Calculated properties

Y3Au4Ga2 (C2/m) / HISS+SOC / calculated VBM–CBM gap 0.0 eV
InLiF<sub>3</sub>, (001) film, about 13 Å thick (on the ordered crystal's own axes) / HISS+SOC / calculated VBM–CBM gap 0.0 eV